Computed values

(1 0 0)-oriented FeB-type TiSi surface [Pnma], 12.9-Å-thick slab by PBE (remark: doubtful: it includes the strain energy of another functional's geometry) → surface energy 2.38 J/m2
α-GeSe [Pnma] by LDA → calculated band gap 0.20 eV; vs experimental value: band gap = 1.1 eV (orthorhombic, indirect)
TiW [P21/m], (100) surface, 8.2 Å film by PBE → work function 3.55 eV
(11-20)-oriented CuPt-ordered GaAs₀.₅Sb₀.₅ surface, 6.3-Å-thick slab by r2SCAN → ionization energy 4.93 eV
Y3Lu2AlO9 [P31m] by PBEsol → volume 12.7 Å³/atom
(0 1 0)-oriented Cu5 Ni1 surface [C2/m], 11.3-Å-thick slab by r2SCAN → work function 4.51 eV
O6 Pb1 Sr1 Ti2 [Fm-3m] by MACE-MPA-0 (machine-learned potential) → shear modulus (Hill average) 96.79 GPa, Young's modulus (Hill average) 245.0 GPa, highest zone-centre vibration of the computed cell 779.1 cm⁻¹, Poisson's ratio (Hill average) 0.266, longitudinal speed of sound in a polycrystal 6.829 km/s, transverse speed of sound in a polycrystal 3.858 km/s
β-AgMgSb by PBE → density of states within about 0.4 eV of the Fermi level 0.314 states/eV per atom
Cd1 S1 Se1 Te2 Zn3 [Cm], neutral Se-on-Te antisite defect, 32-atom cell, chemical potentials of the pure elements by r²SCAN+D4 → defect formation energy -0.59 eV
(0 1 0)-oriented Al1 In1 N4 Sc2 surface [C2/m], 4.8-Å-thick slab by PBE → surface energy 2.23 J/m2
Cd1 Mg1 O6 Zn4 [P1], Ga-for-Zn substitution (site 4 of 4), on 1 of 8 sublattice sites by PBEsol → lattice constant a 3.284 Å, lattice constant b 5.305 Å, lattice constant c 8.785 Å, mean distance from the doped site to its 4 nearest neighbours 1.902 Å, change in volume per atom 0.820 %
(0 0 1)-oriented Ge3 Sn4 surface [C2/m], 6.2-Å-thick slab by PBE → density of states within about 0.2 eV of the Fermi level 0.351 states/eV per atom